DFT results

## Ag2HgSnS2TeSe in No. 1
HSE06 results
hole mass (harmonic mean over directions): 0.231 m_e
energy of mixing from Ag2HgSnS2Se2 and Ag2HgSnS2Te2 in the C2 structure: 2.864 meV/atom

## MgZn2Se3 in No. 8
r2SCAN results
hole mass (harmonic mean over directions): 0.385 m_e
highest zone-centre vibration of the computed cell: 310.1 cm⁻¹
energy of mixing from MgSe and ZnSe in the R3m structure: 13.79 meV/atom

## Y2O2BrI in P4mm
HLE17 results
hole mass (harmonic mean over directions): 0.882 m_e

## KNaAg2Se2 in P-3m1
LMBJ results
hole mass (harmonic mean over directions): 0.337 m_e

## Pb2MgS3 in No. 164
WC results
hole mass (harmonic mean over directions): 0.234 m_e

## ZrTeH2 in No. 160
r2SCAN results
hole mass (harmonic mean over directions): 0.275 m_e

## Be2Hg4Te5Se in No. 8
r2SCAN results
hole mass (harmonic mean over directions): 0.154 m_e
highest zone-centre vibration of the computed cell: 460.1 cm⁻¹
energy of mixing from BeHg2Te3 and BeHg2Se3 in the Cmc21 structure: 1.593 meV/atom

## Li2ZnSi in No. 216
r2SCAN results
hole mass (harmonic mean over directions): 0.124 m_e

## Si3Ge2Sn in Imm2
TASK results
hole mass (harmonic mean over directions): 0.145 m_e

## Rb2CaI3Cl in Immm
r2SCAN results
remark: doubtful
hole mass (harmonic mean over directions): 1.565 m_e

## BeCd2S2Se in I-4m2
EV93 results
hole mass (harmonic mean over directions): 0.440 m_e

## Bi3SbSSeTe4 in No. 8
mTASK results
hole mass (harmonic mean over directions): 0.365 m_e

## Cd4AsPAt2 in No. 82
r2SCAN results
hole mass (harmonic mean over directions): 0.204 m_e
highest zone-centre vibration of the computed cell: 343.1 cm⁻¹
energy of mixing from Cd2PAt and Cd2AsAt in the I-42d structure: 0.663 meV/atom

## K2CdFCl3 in No. 71
HSE06 results
remark: doubtful
hole mass (harmonic mean over directions): 1.583 m_e

## MoInO4 in No. 65
MGGAC results
hole mass (harmonic mean over directions): 1.526 m_e
largest spin moment on one atom: 0.914 μB

## Mg2CuGaSe4 in No. 121
LDA results
hole mass (harmonic mean over directions): 0.411 m_e

## Cs2AlVTe4 in C2
r2SCAN+rVV10 results
remark: doubtful
hole mass (harmonic mean over directions): 1.615 m_e

## Rb2TeBr4I2 in No. 12
LDA results
hole mass (harmonic mean over directions): 1.375 m_e

## CaLaNS in No. 160
MGGAC results
remark: doubtful
hole mass (harmonic mean over directions): 2.815 m_e

## RbK2LaI6 in R3
r2SCAN results
remark: doubtful
hole mass (harmonic mean over directions): 6.410 m_e

## NaPtPO4 in No. 140
PBEsol results
remark: doubtful
hole mass (harmonic mean over directions): 4.749 m_e

## HfZrTiO6 in No. 156
LDA results
hole mass (harmonic mean over directions): 3.483 m_e

## CaInAsO in No. 186
r2SCAN+D3(BJ)-ATM results
hole mass (harmonic mean over directions): 0.250 m_e

## NaBC in P-6m2
PBEsol results
hole mass (harmonic mean over directions): 0.360 m_e
shear modulus (Hill average): 111.0 GPa
Young's modulus (Hill average): 263.3 GPa
elastic constant C11: 496.8 GPa
elastic constant C12: 74.94 GPa